Relaxed structures from a DFT study of Ti in place of Ga at the 180° domain wall on (21-30) in wurtzite GaN

They can include metastable forms and reference structures, such as a clean host or a free molecule. Learned potentials proposed many of the starting structures, and made any amorphous part.

The defect with the wall at one place (Ga107N108Ti, charge +1), relaxed in r2SCAN+rVV10:
216
Lattice="10.3488 0 0 0 8.4054 0 -0.0001 2.9988 28.1843" pbc="T T T"
N 2.775 0.243 0.391
N 7.949 0.243 0.392
Ga 4.75 0.26 0.406
Ga 9.924 0.26 0.407
N 0.187 2.03 0.743
N 5.361 2.03 0.743
Ga 2.164 2.011 0.751
Ga 7.337 2.012 0.751
N 2.77 5.656 1.441
N 7.945 5.656 1.442
Ga 4.75 5.661 1.458
Ga 9.924 5.661 1.458
Ga 2.142 7.442 1.754
Ga 7.316 7.442 1.754
N 0.203 7.451 1.761
N 5.377 7.451 1.761
N 2.786 2.649 2.456
Ga 4.728 2.648 2.455
N 7.961 2.65 2.457
Ga 9.902 2.649 2.455
N 0.2 4.441 2.803
Ga 2.143 4.446 2.797
N 5.374 4.441 2.803
Ga 7.317 4.446 2.797
N 2.782 8.051 3.49
Ga 4.728 8.054 3.499
N 7.956 8.051 3.49
Ga 9.903 8.055 3.5
N 0.195 1.447 3.841
Ga 2.143 1.443 3.843
N 5.369 1.447 3.841
Ga 7.318 1.443 3.843
N 2.782 5.045 4.532
Ga 4.729 5.046 4.538
N 7.957 5.046 4.532
Ga 9.904 5.046 4.538
N 0.195 6.847 4.876
Ga 2.145 6.847 4.875
N 5.37 6.847 4.876
Ga 7.32 6.847 4.875
N 2.783 2.045 5.575
Ga 4.732 2.045 5.576
N 7.957 2.045 5.575
Ga 9.907 2.045 5.576
N 0.195 3.847 5.919
Ga 2.142 3.846 5.912
N 5.369 3.847 5.919
Ga 7.316 3.846 5.912
N 2.782 7.445 6.61
Ga 4.73 7.449 6.608
N 7.957 7.445 6.61
Ga 9.905 7.449 6.607
N 0.195 0.841 6.962
Ga 2.141 0.838 6.951
N 5.369 0.841 6.962
Ga 7.316 0.838 6.951
N 2.787 4.451 7.648
N 7.961 4.451 7.647
Ga 4.73 4.446 7.654
Ga 9.904 4.446 7.653
N 0.199 6.242 7.995
Ga 2.141 6.244 7.996
N 5.373 6.242 7.995
Ga 7.315 6.244 7.995
N 2.79 1.442 8.691
N 7.965 1.442 8.69
Ga 4.729 1.451 8.697
Ga 9.903 1.451 8.697
N 0.183 3.236 9.009
Ga 2.163 3.231 8.993
N 5.357 3.236 9.009
Ga 7.336 3.231 8.992
N 2.774 6.862 9.708
Ga 4.75 6.881 9.7
N 7.949 6.862 9.707
Ga 9.924 6.881 9.699
Ga 2.163 8.633 10.045
Ga 7.337 8.633 10.044
N 0.188 8.65 10.06
N 5.362 8.65 10.06
N 2.228 3.843 10.844
N 7.402 3.843 10.843
Ga 0.253 3.86 10.842
Ga 5.427 3.86 10.842
Ga 2.841 5.612 11.187
N 4.816 5.631 11.194
Ga 8.014 5.612 11.186
N 9.99 5.63 11.194
Ga 0.255 9.262 11.894
N 2.234 9.256 11.894
Ga 5.429 9.262 11.895
N 7.409 9.256 11.893
Ga 2.865 2.636 12.189
N 4.803 2.647 12.213
Ga 8.038 2.636 12.189
N 9.977 2.647 12.214
Ga 0.281 6.252 12.886
N 2.221 6.251 12.908
Ga 5.454 6.251 12.89
N 7.396 6.251 12.907
Ga 2.867 8.047 13.235
Ga 8.039 8.047 13.235
N 4.809 8.043 13.257
N 9.983 8.042 13.256
Ga 0.284 3.249 13.934
N 2.229 3.246 13.943
Ga 5.456 3.25 13.937
N 7.403 3.246 13.941
Ga 2.871 5.043 14.276
N 4.817 5.049 14.292
Ga 8.039 5.043 14.277
N 9.989 5.048 14.292
Ga 0.284 8.649 14.972
N 2.23 8.646 14.986
Ga 5.458 8.648 14.977
N 7.406 8.647 14.985
Ga 2.872 2.042 15.312
N 4.819 2.045 15.33
Ga 8.039 2.044 15.313
N 9.991 2.046 15.329
N 2.232 5.648 16.024
Ga 5.455 5.649 16.013
N 7.409 5.647 16.023
Ga 0.291 5.663 15.99
N 4.822 7.448 16.372
N 9.993 7.449 16.372
Ga 2.876 7.451 16.36
Ga 8.041 7.451 16.361
Ga 0.292 2.619 17.045
N 2.234 2.642 17.063
Ga 5.456 2.64 17.056
N 7.411 2.643 17.062
Ga 2.879 4.438 17.382
N 4.82 4.446 17.414
Ga 8.016 4.443 17.396
N 10.001 4.449 17.421
N 2.235 8.048 18.104
Ga 5.457 8.047 18.099
N 7.411 8.048 18.104
Ga 0.293 8.063 18.081
Ga 2.88 9.851 18.448
Ga 8.041 9.85 18.449
N 4.825 9.848 18.451
N 9.995 9.85 18.452
Ti 0.263 5.045 19.145
N 2.192 5.045 19.143
Ga 5.455 5.045 19.144
N 7.418 5.046 19.143
N 4.82 6.844 19.492
N 10.002 6.839 19.491
Ga 2.88 6.871 19.497
Ga 8.017 6.858 19.495
Ga 0.294 10.421 20.187
N 2.236 10.447 20.184
Ga 5.457 10.445 20.187
N 7.411 10.448 20.184
N 4.82 3.847 20.529
Ga 8.017 3.84 20.542
N 10.002 3.85 20.523
Ga 2.88 3.831 20.552
N 2.234 7.447 21.225
Ga 5.456 7.447 21.235
N 7.41 7.447 21.225
Ga 0.292 7.457 21.259
N 4.823 9.249 21.572
Ga 2.877 9.25 21.585
Ga 8.039 9.25 21.583
N 9.993 9.25 21.573
N 2.232 4.445 22.263
Ga 5.455 4.445 22.276
N 7.408 4.445 22.264
Ga 0.291 4.45 22.302
Ga 2.875 6.247 22.625
N 4.821 6.246 22.611
Ga 8.04 6.247 22.624
N 9.991 6.246 22.612
Ga 0.282 9.849 23.324
N 2.23 9.848 23.306
Ga 5.454 9.848 23.319
N 7.405 9.848 23.307
N 4.818 3.246 23.649
N 9.99 3.245 23.65
Ga 2.873 3.242 23.662
Ga 8.04 3.243 23.66
N 2.228 6.843 24.343
N 7.403 6.843 24.344
Ga 0.281 6.85 24.361
Ga 5.454 6.848 24.356
Ga 2.869 8.642 24.699
N 4.815 8.646 24.693
Ga 8.041 8.642 24.699
N 9.989 8.647 24.693
Ga 0.279 3.845 25.405
N 2.221 3.85 25.379
Ga 5.452 3.845 25.4
N 7.396 3.85 25.379
Ga 2.868 5.642 25.745
N 4.808 5.641 25.728
Ga 8.04 5.642 25.745
N 9.982 5.641 25.728
N 2.215 9.245 26.422
N 7.39 9.245 26.423
Ga 0.277 9.255 26.446
Ga 5.451 9.255 26.445
Ga 2.842 11.035 26.74
N 4.821 11.04 26.742
Ga 8.015 11.035 26.741
N 9.995 11.04 26.742
Ga 0.253 6.279 27.449
N 2.229 6.261 27.441
Ga 5.427 6.279 27.448
N 7.403 6.26 27.442
Ga 2.84 8.031 27.793
N 4.815 8.048 27.792
Ga 8.014 8.031 27.793
N 9.989 8.048 27.792

The defect with the wall at one place (Ga107N108Ti, charge +1), relaxed in r2SCAN+rVV10:
216
Lattice="10.3488 0 0 0 8.4054 0 -0.0001 2.9988 28.1843" pbc="T T T"
N 2.786 0.243 0.392
N 7.961 0.243 0.393
Ga 4.761 0.26 0.392
Ga 9.936 0.26 0.392
N 0.198 2.03 0.744
Ga 2.175 2.012 0.736
N 5.372 2.031 0.744
Ga 7.348 2.012 0.736
N 2.78 5.656 1.442
Ga 4.759 5.661 1.445
N 7.955 5.656 1.443
Ga 9.934 5.662 1.444
Ga 2.15 7.441 1.739
Ga 7.324 7.441 1.739
N 0.211 7.452 1.764
N 5.385 7.451 1.763
Ga 4.734 2.65 2.44
Ga 9.908 2.651 2.436
N 2.792 2.65 2.457
N 7.967 2.65 2.457
N 0.206 4.442 2.806
Ga 2.15 4.447 2.784
N 5.38 4.442 2.806
Ga 7.322 4.447 2.784
N 2.785 8.051 3.491
Ga 4.732 8.054 3.486
N 7.96 8.051 3.492
Ga 9.905 8.054 3.484
N 0.2 1.447 3.841
Ga 2.15 1.442 3.827
N 5.372 1.448 3.841
Ga 7.318 1.443 3.825
N 2.784 5.046 4.535
Ga 4.731 5.048 4.527
N 7.959 5.046 4.535
Ga 9.905 5.048 4.521
Ga 2.151 6.848 4.863
N 5.37 6.849 4.879
Ga 7.318 6.847 4.861
N 0.198 6.851 4.878
Ga 9.899 2.062 5.54
N 2.78 2.046 5.573
Ga 4.734 2.048 5.562
N 7.957 2.047 5.573
N 0.196 3.848 5.922
Ga 2.148 3.849 5.91
N 5.367 3.847 5.922
Ga 7.313 3.85 5.909
N 2.779 7.447 6.612
Ga 4.733 7.444 6.605
N 7.955 7.447 6.612
Ga 9.897 7.424 6.595
Ga 2.174 0.842 6.945
Ga 7.31 0.838 6.931
N 0.189 0.848 6.971
N 5.369 0.845 6.963
Ga 4.731 4.446 7.648
Ga 9.896 4.463 7.63
N 2.778 4.446 7.654
N 7.954 4.447 7.654
N 0.194 6.249 8.002
Ga 2.148 6.249 7.998
N 5.364 6.247 8.001
Ga 7.309 6.25 7.997
N 2.772 1.444 8.693
Ga 4.734 1.443 8.693
N 7.995 1.445 8.693
Ti 9.925 1.444 8.694
N 0.187 3.238 9.04
N 5.368 3.243 9.041
Ga 2.172 3.256 9.044
Ga 7.309 3.27 9.047
N 2.777 6.846 9.733
Ga 4.731 6.843 9.736
N 7.953 6.846 9.733
Ga 9.894 6.82 9.736
Ga 2.172 8.643 10.091
Ga 7.309 8.635 10.102
N 0.187 8.655 10.071
N 5.368 8.651 10.078
N 2.778 3.846 10.774
Ga 4.732 3.846 10.784
N 7.955 3.846 10.775
Ga 9.897 3.856 10.808
N 0.196 5.65 11.122
Ga 2.149 5.649 11.132
N 5.365 5.647 11.121
Ga 7.311 5.649 11.134
N 2.78 9.249 11.813
Ga 4.733 9.25 11.825
N 7.956 9.25 11.813
Ga 9.898 9.255 11.851
N 0.196 2.645 12.161
Ga 2.148 2.646 12.173
N 5.367 2.645 12.161
Ga 7.313 2.646 12.175
N 2.783 6.247 12.856
Ga 4.733 6.247 12.869
N 7.957 6.247 12.855
Ga 9.905 6.248 12.873
N 0.198 8.049 13.199
Ga 2.147 8.046 13.209
N 5.369 8.05 13.199
Ga 7.315 8.046 13.211
N 2.785 3.242 13.893
Ga 4.733 3.248 13.905
N 7.96 3.242 13.893
Ga 9.907 3.249 13.91
N 0.198 5.046 14.242
Ga 2.146 5.041 14.248
N 5.372 5.045 14.243
Ga 7.318 5.041 14.249
Ga 4.735 8.649 14.949
N 2.792 8.654 14.928
N 7.966 8.654 14.928
Ga 9.909 8.65 14.953
N 0.205 2.04 15.277
Ga 2.147 2.041 15.294
N 5.379 2.04 15.277
Ga 7.32 2.041 15.295
N 2.797 5.644 15.972
N 7.972 5.644 15.972
Ga 4.736 5.654 15.994
Ga 9.91 5.654 15.995
N 0.192 7.439 16.291
Ga 2.172 7.434 16.29
N 5.366 7.44 16.291
Ga 7.345 7.434 16.29
N 2.784 2.66 16.991
Ga 4.76 2.678 16.998
N 7.958 2.66 16.991
Ga 9.934 2.678 16.998
N 0.198 4.447 17.341
Ga 2.173 4.43 17.342
N 5.372 4.447 17.341
Ga 7.347 4.43 17.342
N 2.238 8.046 18.125
N 7.412 8.046 18.125
Ga 0.263 8.063 18.14
Ga 5.437 8.063 18.14
Ga 2.85 9.815 18.485
N 4.826 9.834 18.477
Ga 8.024 9.815 18.485
N 10 9.834 18.477
Ga 0.263 5.059 19.192
N 2.243 5.054 19.175
Ga 5.438 5.059 19.192
N 7.417 5.054 19.175
Ga 2.871 6.84 19.487
N 4.81 6.849 19.495
Ga 8.045 6.84 19.487
N 9.984 6.849 19.494
Ga 0.285 10.452 20.189
N 2.227 10.453 20.19
Ga 5.459 10.452 20.188
N 7.401 10.453 20.19
Ga 2.87 3.844 20.531
N 4.813 3.839 20.537
Ga 8.045 3.844 20.531
N 9.988 3.839 20.537
N 2.231 7.449 21.223
N 7.406 7.449 21.223
Ga 0.284 7.453 21.233
Ga 5.459 7.453 21.233
Ga 2.87 9.246 21.577
Ga 8.044 9.246 21.577
N 4.818 9.251 21.575
N 9.992 9.251 21.575
Ga 0.284 4.444 22.272
N 2.231 4.444 22.265
Ga 5.458 4.444 22.272
N 7.405 4.444 22.265
Ga 2.868 6.246 22.608
N 4.818 6.245 22.61
Ga 8.042 6.246 22.608
N 9.992 6.245 22.61
Ga 0.281 9.849 23.31
N 2.231 9.849 23.309
Ga 5.455 9.849 23.31
N 7.405 9.849 23.309
Ga 2.871 3.245 23.646
Ga 8.046 3.245 23.646
N 4.818 3.245 23.653
N 9.993 3.245 23.653
Ga 0.283 6.848 24.341
N 2.231 6.843 24.344
Ga 5.457 6.848 24.341
N 7.406 6.843 24.344
Ga 2.872 8.642 24.685
N 4.819 8.645 24.695
Ga 8.047 8.642 24.685
N 9.994 8.645 24.696
Ga 0.284 3.845 25.387
N 2.227 3.85 25.382
Ga 5.458 3.845 25.387
N 7.401 3.85 25.382
Ga 2.873 5.642 25.729
N 4.815 5.641 25.729
Ga 8.047 5.642 25.73
N 9.989 5.641 25.729
N 2.224 9.245 26.424
N 7.398 9.245 26.424
Ga 0.285 9.255 26.431
Ga 5.459 9.255 26.431
Ga 2.852 11.035 26.726
N 4.831 11.04 26.743
Ga 8.026 11.035 26.727
N 10.005 11.04 26.744
Ga 0.264 6.279 27.433
N 2.24 6.261 27.441
Ga 5.438 6.279 27.434
N 7.414 6.261 27.442
Ga 2.851 8.031 27.778
N 4.826 8.048 27.794
Ga 8.025 8.031 27.779
N 10 8.048 27.794

The defect with the wall at one place (Ga107N108Ti, charge +1), relaxed in r2SCAN+rVV10:
216
Lattice="10.3488 0 0 0 8.4054 0 -0.0001 2.9988 28.1843" pbc="T T T"
N 2.78 0.243 0.39
N 7.955 0.243 0.39
Ga 4.755 0.259 0.397
Ga 9.93 0.259 0.397
N 0.192 2.03 0.742
Ga 2.168 2.012 0.742
N 5.367 2.03 0.742
Ga 7.342 2.012 0.742
N 2.775 5.656 1.44
Ga 4.755 5.661 1.449
N 7.95 5.656 1.44
Ga 9.929 5.661 1.449
Ga 2.146 7.442 1.744
Ga 7.321 7.442 1.744
N 0.208 7.451 1.759
N 5.382 7.451 1.759
Ga 4.732 2.649 2.446
Ga 9.907 2.648 2.445
N 2.791 2.65 2.455
N 7.965 2.65 2.455
N 0.204 4.441 2.802
Ga 2.147 4.446 2.788
N 5.379 4.441 2.802
Ga 7.321 4.446 2.788
N 2.786 8.051 3.489
Ga 4.732 8.055 3.49
N 7.96 8.051 3.488
Ga 9.907 8.055 3.49
N 0.199 1.447 3.84
Ga 2.147 1.443 3.833
N 5.373 1.447 3.84
Ga 7.321 1.443 3.833
N 2.786 5.046 4.53
Ga 4.733 5.046 4.529
N 7.961 5.046 4.53
Ga 9.907 5.046 4.528
N 0.199 6.847 4.875
Ga 2.149 6.847 4.866
N 5.373 6.847 4.875
Ga 7.323 6.847 4.865
N 2.786 2.046 5.573
Ga 4.736 2.045 5.567
N 7.96 2.046 5.573
Ga 9.91 2.045 5.566
N 0.198 3.847 5.918
Ga 2.146 3.847 5.903
N 5.372 3.847 5.918
Ga 7.319 3.846 5.903
N 2.785 7.445 6.609
Ga 4.733 7.45 6.599
N 7.96 7.445 6.609
Ga 9.907 7.45 6.598
Ga 2.144 0.837 6.941
Ga 7.318 0.838 6.941
N 0.197 0.842 6.961
N 5.371 0.842 6.961
Ga 4.733 4.447 7.645
Ga 9.905 4.448 7.642
N 2.79 4.452 7.646
N 7.964 4.452 7.646
N 0.202 6.243 7.994
Ga 2.144 6.244 7.988
N 5.375 6.243 7.993
Ga 7.316 6.244 7.987
N 2.793 1.441 8.689
N 7.966 1.442 8.688
Ga 4.733 1.45 8.69
Ga 9.903 1.45 8.687
N 0.185 3.236 9.007
Ga 2.168 3.23 8.981
N 5.359 3.237 9.009
Ga 7.337 3.231 8.982
N 2.777 6.86 9.707
Ga 4.754 6.881 9.694
N 7.949 6.861 9.706
Ga 9.921 6.882 9.689
Ga 2.169 8.631 10.036
Ga 7.337 8.633 10.037
N 0.19 8.651 10.058
N 5.364 8.651 10.061
N 2.229 3.845 10.841
N 7.41 3.843 10.839
Ga 0.26 3.877 10.817
Ga 5.429 3.862 10.837
Ga 2.85 5.615 11.185
N 4.823 5.632 11.193
Ga 8.011 5.617 11.185
N 9.991 5.634 11.194
Ga 0.262 9.238 11.888
N 2.235 9.254 11.892
Ga 5.432 9.257 11.895
N 7.418 9.254 11.89
Ga 2.874 2.629 12.169
N 4.805 2.647 12.215
Ga 8.015 2.635 12.184
N 9.988 2.65 12.221
Ga 5.454 6.249 12.894
Ga 0.291 6.266 12.877
N 2.226 6.251 12.906
N 7.4 6.251 12.907
Ga 8.036 8.048 13.245
Ga 2.875 8.05 13.244
N 4.815 8.043 13.256
N 9.984 8.042 13.26
Ti 0.261 3.248 13.947
N 2.187 3.246 13.943
Ga 5.454 3.248 13.947
N 7.414 3.245 13.94
N 4.816 5.045 14.291
N 9.999 5.04 14.292
Ga 2.876 5.068 14.299
Ga 8.014 5.055 14.296
Ga 0.294 8.62 14.992
N 2.233 8.644 14.985
Ga 5.456 8.644 14.991
N 7.408 8.646 14.985
N 4.817 2.046 15.327
Ga 8.013 2.039 15.34
N 10 2.05 15.323
Ga 2.875 2.03 15.351
N 2.232 5.646 16.026
Ga 5.454 5.646 16.034
N 7.408 5.646 16.025
Ga 0.29 5.656 16.059
Ga 2.875 7.449 16.385
N 4.821 7.447 16.372
Ga 8.037 7.449 16.383
N 9.99 7.449 16.374
N 2.232 2.644 17.065
Ga 5.454 2.645 17.076
N 7.407 2.644 17.064
Ga 0.29 2.65 17.104
Ga 2.874 4.446 17.425
N 4.82 4.445 17.411
Ga 8.039 4.446 17.424
N 9.991 4.446 17.413
Ga 0.284 8.048 18.122
N 2.23 8.047 18.105
Ga 5.456 8.047 18.117
N 7.405 8.047 18.106
N 4.818 9.849 18.45
Ga 2.871 9.846 18.467
Ga 8.038 9.847 18.464
N 9.99 9.848 18.451
N 2.229 5.045 19.143
N 7.404 5.045 19.144
Ga 0.281 5.048 19.163
Ga 5.455 5.046 19.157
Ga 2.868 6.846 19.504
N 4.816 6.846 19.491
Ga 8.04 6.846 19.503
N 9.99 6.847 19.491
Ga 0.28 10.449 20.201
N 2.228 10.449 20.185
Ga 5.453 10.449 20.196
N 7.403 10.449 20.185
Ga 2.867 3.844 20.541
N 4.815 3.844 20.53
Ga 8.04 3.844 20.54
N 9.989 3.844 20.53
Ga 0.279 7.447 21.236
N 2.227 7.447 21.224
Ga 5.452 7.447 21.235
N 7.401 7.447 21.225
Ga 2.866 9.247 21.581
N 4.814 9.248 21.571
Ga 8.039 9.247 21.581
N 9.988 9.247 21.572
Ga 0.278 4.444 22.274
N 2.226 4.445 22.262
Ga 5.452 4.444 22.272
N 7.4 4.445 22.263
Ga 2.865 6.245 22.618
N 4.813 6.245 22.61
Ga 8.039 6.245 22.618
N 9.988 6.245 22.61
Ga 0.276 9.848 23.315
N 2.225 9.848 23.306
Ga 5.45 9.848 23.314
N 7.4 9.848 23.306
N 4.813 3.245 23.649
N 9.987 3.245 23.649
Ga 2.866 3.244 23.652
Ga 8.04 3.244 23.652
Ga 0.278 6.847 24.348
N 2.225 6.843 24.343
Ga 5.452 6.848 24.348
N 7.4 6.843 24.343
Ga 2.867 8.642 24.691
N 4.813 8.645 24.692
Ga 8.041 8.642 24.691
N 9.988 8.645 24.692
Ga 0.277 3.844 25.392
N 2.22 3.85 25.378
Ga 5.452 3.844 25.392
N 7.395 3.85 25.378
Ga 2.867 5.642 25.736
N 4.809 5.641 25.727
Ga 8.041 5.642 25.736
N 9.983 5.64 25.727
N 2.217 9.245 26.422
N 7.391 9.245 26.422
Ga 0.278 9.254 26.436
Ga 5.453 9.255 26.436
Ga 2.844 11.035 26.732
N 4.824 11.04 26.741
Ga 8.018 11.035 26.732
N 9.998 11.04 26.741
Ga 0.257 6.278 27.439
N 2.232 6.261 27.44
Ga 5.431 6.279 27.439
N 7.407 6.261 27.44
Ga 2.844 8.031 27.784
N 4.819 8.048 27.791
Ga 8.018 8.031 27.784
N 9.993 8.048 27.791

The defect with the wall at one place (Ga107N108Ti, charge +1), relaxed in r2SCAN+rVV10:
216
Lattice="10.3488 0 0 0 8.4054 0 -0.0001 2.9988 28.1843" pbc="T T T"
N 2.781 0.243 0.39
N 7.955 0.243 0.39
Ga 4.756 0.259 0.397
Ga 9.93 0.259 0.397
N 0.193 2.03 0.741
Ga 2.169 2.012 0.741
N 5.367 2.03 0.741
Ga 7.343 2.012 0.741
N 2.776 5.656 1.441
Ga 4.756 5.66 1.449
N 7.951 5.656 1.441
Ga 9.93 5.66 1.449
Ga 2.147 7.441 1.745
Ga 7.322 7.441 1.745
N 0.209 7.45 1.76
N 5.383 7.45 1.76
Ga 4.733 2.649 2.445
Ga 9.908 2.649 2.444
N 7.966 2.65 2.454
N 2.792 2.65 2.454
N 0.205 4.441 2.803
Ga 2.149 4.446 2.79
N 5.38 4.441 2.804
Ga 7.323 4.446 2.789
N 2.787 8.05 3.489
Ga 4.734 8.054 3.491
N 7.962 8.05 3.489
Ga 9.908 8.054 3.49
N 0.201 1.447 3.837
Ga 2.149 1.443 3.832
N 5.375 1.447 3.838
Ga 7.323 1.443 3.832
N 2.788 5.046 4.533
Ga 4.735 5.047 4.53
N 7.962 5.045 4.533
Ga 9.909 5.047 4.529
N 0.201 6.848 4.877
Ga 2.151 6.848 4.867
N 5.375 6.848 4.877
Ga 7.325 6.848 4.867
N 2.788 2.046 5.57
Ga 4.737 2.045 5.564
N 7.962 2.046 5.57
Ga 9.911 2.044 5.562
N 0.201 3.844 5.918
Ga 2.15 3.846 5.909
N 5.375 3.845 5.92
Ga 7.323 3.845 5.909
N 2.787 7.448 6.612
Ga 4.737 7.448 6.605
N 7.962 7.447 6.612
Ga 9.912 7.448 6.603
Ga 2.148 0.843 6.942
Ga 7.32 0.843 6.941
N 0.2 0.844 6.957
N 5.374 0.845 6.957
Ga 4.735 4.448 7.641
Ga 9.909 4.449 7.635
N 2.787 4.443 7.653
N 7.961 4.443 7.653
N 0.199 6.246 8
Ga 2.147 6.242 7.981
N 5.372 6.246 8.001
Ga 7.318 6.242 7.98
Ga 4.736 1.444 8.685
N 7.965 1.449 8.685
Ga 9.907 1.443 8.68
N 2.792 1.45 8.686
N 0.204 3.239 9.034
Ga 2.147 3.242 9.029
N 5.377 3.241 9.037
Ga 7.316 3.24 9.025
N 2.794 6.845 9.73
N 7.968 6.844 9.728
Ga 4.734 6.854 9.73
Ga 9.905 6.855 9.725
N 0.186 8.641 10.046
Ga 2.17 8.634 10.023
Ga 7.339 8.634 10.023
N 5.361 8.64 10.05
Ga 4.754 3.88 10.736
N 7.955 3.86 10.749
Ga 9.916 3.894 10.71
N 2.776 3.859 10.75
N 0.19 5.649 11.099
Ga 2.171 5.633 11.08
N 5.366 5.648 11.1
Ga 7.338 5.637 11.081
Ga 0.259 9.239 11.873
N 2.227 9.244 11.883
N 7.414 9.248 11.879
Ga 5.43 9.259 11.881
Ga 2.852 2.602 12.212
N 4.821 2.629 12.236
Ga 7.983 2.616 12.217
N 10.009 2.635 12.241
Ga 0.262 6.277 12.924
N 2.234 6.255 12.932
Ga 5.43 6.258 12.936
N 7.416 6.256 12.929
Ga 2.873 8.042 13.238
Ga 8.034 8.044 13.239
N 4.81 8.049 13.252
N 9.977 8.053 13.256
Ti 0.26 3.247 13.94
N 2.188 3.248 13.947
Ga 5.452 3.246 13.941
N 7.408 3.25 13.946
N 4.809 5.038 14.295
N 9.99 5.038 14.294
Ga 2.873 5.069 14.293
Ga 8.014 5.059 14.291
Ga 0.292 8.627 14.992
N 2.232 8.647 14.981
Ga 5.455 8.649 14.99
N 7.406 8.649 14.981
N 4.816 2.048 15.33
Ga 8.014 2.038 15.344
N 9.997 2.051 15.325
Ga 2.877 2.028 15.357
N 2.23 5.644 16.026
Ga 5.454 5.646 16.038
N 7.406 5.645 16.025
Ga 0.29 5.656 16.062
Ga 2.872 7.449 16.381
N 4.819 7.447 16.368
Ga 8.035 7.45 16.379
N 9.989 7.449 16.37
N 2.23 2.645 17.066
Ga 5.453 2.645 17.077
N 7.407 2.645 17.064
Ga 0.288 2.651 17.102
Ga 2.872 4.447 17.425
N 4.818 4.445 17.412
Ga 8.037 4.448 17.424
N 9.989 4.446 17.413
Ga 0.282 8.049 18.12
N 2.229 8.047 18.103
Ga 5.454 8.047 18.115
N 7.404 8.047 18.103
Ga 2.87 9.845 18.466
N 4.817 9.848 18.45
Ga 8.037 9.846 18.464
N 9.988 9.848 18.45
N 2.227 5.046 19.144
N 7.402 5.046 19.145
Ga 0.28 5.048 19.163
Ga 5.454 5.047 19.157
Ga 2.867 6.847 19.502
N 4.815 6.847 19.49
Ga 8.039 6.847 19.501
N 9.989 6.848 19.489
Ga 0.279 10.449 20.2
N 2.226 10.449 20.184
Ga 5.452 10.449 20.196
N 7.402 10.449 20.184
Ga 2.866 3.844 20.54
N 4.814 3.844 20.53
Ga 8.039 3.844 20.54
N 9.988 3.844 20.53
Ga 0.277 7.447 21.235
N 2.226 7.447 21.223
Ga 5.452 7.448 21.233
N 7.401 7.447 21.224
Ga 2.865 9.247 21.581
N 4.813 9.248 21.571
Ga 8.038 9.247 21.58
N 9.987 9.247 21.571
Ga 0.277 4.444 22.273
N 2.225 4.445 22.262
Ga 5.451 4.444 22.272
N 7.4 4.445 22.263
Ga 2.864 6.245 22.617
N 4.813 6.245 22.609
Ga 8.038 6.245 22.617
N 9.987 6.245 22.609
Ga 0.275 9.848 23.315
N 2.225 9.848 23.305
Ga 5.449 9.848 23.314
N 7.399 9.848 23.306
N 4.813 3.245 23.649
N 9.987 3.244 23.649
Ga 2.866 3.244 23.651
Ga 8.04 3.244 23.652
Ga 0.277 6.847 24.347
N 2.225 6.843 24.343
Ga 5.451 6.847 24.347
N 7.4 6.843 24.343
Ga 2.866 8.642 24.691
N 4.813 8.645 24.692
Ga 8.041 8.642 24.691
N 9.987 8.645 24.692
Ga 0.278 3.844 25.392
N 2.22 3.849 25.378
Ga 5.452 3.844 25.391
N 7.395 3.849 25.378
Ga 2.867 5.642 25.735
N 4.809 5.64 25.726
Ga 8.041 5.642 25.736
N 9.983 5.64 25.726
N 2.217 9.245 26.422
N 7.391 9.245 26.422
Ga 0.278 9.254 26.436
Ga 5.453 9.254 26.436
Ga 2.844 11.035 26.732
N 4.824 11.04 26.741
Ga 8.019 11.035 26.732
N 9.998 11.04 26.741
Ga 0.257 6.278 27.438
N 2.233 6.261 27.439
Ga 5.431 6.278 27.439
N 7.407 6.261 27.439
Ga 2.844 8.031 27.784
N 4.819 8.047 27.791
Ga 8.019 8.031 27.784
N 9.994 8.047 27.791
